First-principles data

Zn substituting for Mo in 2H-MoS2 in P63/mmc (1 in 18) was studied in r2SCAN+rVV10, where its total spin magnetic moment of the cell equals 2 μ_B and its largest on-site spin moment equals 0.223 μ_B. A (100) slab of CsNa₂CuS₂ in I4/mmm (4.9 Å thick film) was studied in hybrid DFT (HSE06), where its theoretical band gap equals 2.44 eV. In substituting for Zn (6-fold site) in Ti₃Zn₃N in Fd-3m (sublattice concentration 1/12) was studied in r2SCAN+rVV10, where its energy of substitution equals 0.53 eV. Zn substituting for Ga in AgGaSeTe in I2₁2₁2₁ (sublattice concentration 1/8) was studied in hybrid DFT (HSE06), where its theoretical max. energy gap near EF equals 1.220 eV and its theoretical energy separation between the highest filled and lowest empty states equals 0.000 eV. Within r2SCAN+SOC, a neutral Al interstitial in IrAl5 in I4/mcm (24-atom cell) is found to have an electronic DOS in a window of about ±0.4 eV centered on the Fermi energy of 0.212 states/eV per atom. A (100) slab of La₃Mn₂N₅ in Immm (3.6 Å thick film) was studied in BEEF-vdW (remark: not the ground state; doubtful: it includes the strain energy of another functional's geometry), where its E_surf equals 0.90 J m⁻². Within BLYP, Ca₂Zn₂As₃ in P-1 is found to have a theoretical max. energy gap near EF of 0.303 eV and a theoretical energy separation between the highest filled and lowest empty states of 0.303 eV. Neutral interstitial Fe in KFeCr₂O₈ in C2/m (supercell size: 36 atoms) was studied in DFT (r2SCAN) (remark: not the ground state; doubtful), where its greatest distance moved by any host atom equals 0.636 Å. A (110) slab of RuIr₂NiAl₄ in P4mm (10.5 Å thick film) was studied in DFT (r2SCAN), where its theoretical band gap equals 0.00 eV. Within HSE12s, a (010) slab of MgVO₃ in Cmcm (5.1 Å thick film) is found to have a magnetic moment per atom of 0.20 μB/atom. Within DFT (r2SCAN), Fe substituting for Al (site 1 of 3) in In₃Al₃NP₅ in P3m1 (sublattice concentration 1/9) is found to have a cell length a of 3.913 Å, a cell length c of 19.22 Å, a mean dopant-site bond length (CN = 4) of 2.357 Å and a relative change in mean atomic volume of -0.168 %. A (100) slab of YInSe₃ in P2₁/m (13.9 Å thick film) was studied in DFT (r2SCAN), where its theoretical minimum vertical band gap equals 2.068 eV. Sn substituting for In in Hf10In3Sb3 in P-62m (1 in 6) was studied in SCAN+rVV10 (remark: doubtful: it includes the strain energy of another functional's geometry), where its energy of substitution equals -0.48 eV. A (010) slab of BiIn₃Se₆ in P2₁/m (6.2 Å thick film) was studied in DFT (r2SCAN), where its theoretical minimum vertical band gap equals 0.833 eV. Hf₂TiSe₄Te₂ in Cm was studied in rev-vdW-DF2, where its electronic DOS in a window of about ±0.2 eV centered on the Fermi energy equals 0.264 states/eV per atom. A neutral In vacancy in Ti2InN in R3m (28-atom cell) was studied in HSE12, where its electronic DOS in a window of about ±0.4 eV centered on the Fermi energy equals 0.394 states/eV per atom. Sn substituting for In (site 2 of 3) in In₂AlP₃ in C2 (sublattice concentration 1/16) was studied in DFT (r2SCAN), where its cell length a equals 5.769 Å, its unit-cell parameter b equals 17.25 Å, its cell length c equals 5.783 Å, its mean dopant-site bond length (CN = 4) equals 2.550 Å and its relative change in mean atomic volume equals 0.544 %. Within rVV10, CoFCl in P2₁/m is found to have a magnetic moment per atom of 1.00 μB/atom. CaPdO₃ in Cmcm was studied in DFT-PBEsol, where its VRH shear modulus G equals 75.97 GPa, its isotropic Young's modulus in the Voigt–Reuss–Hill (VRH) scheme equals 196.2 GPa, its Hill-averaged Poisson ratio equals 0.291, its polycrystalline longitudinal elastic wave velocity vl equals 6.667 km/s, its speed of sound (shear waves, polycrystal) equals 3.620 km/s and its Debye temperature derived from elastic moduli equals 538.4 K. Within DFT-PBEsol, Cr substituting for In in chalcopyrite silver indium sulfide (sublattice concentration 1/10) is found to have an energy of substitution of 1.01 eV. A (010) slab of InBiS₂ in C2/m (3.7 Å thick film) was studied in DFT-PBEsol, where its E_surf equals 0.31 J m⁻². Na₉Li₆Mg in Pm-3m (distant pair) was studied in DFT (r2SCAN) (remark: doubtful: it includes the strain energy of another functional's geometry), where its energy of the pair relative to the two isolated defects equals -0.064 eV. C15 TaV₂ in Fd-3m was studied in hybrid DFT (HSE06) (remark: doubtful: it includes the strain energy of another functional's geometry), where its E_f equals -0.17 eV per atom. A (10-10) slab of Nb₂RuAl₃ in P6₃/mmc (4.5 Å thick film) was studied in MGGAC, where its WF equals 3.87 eV.